{"formula": "NdOs2Al2B", "sg": "P4/mmm", "xc": "r²SCAN", "formation energy from the elements [eV/atom]": -0.56}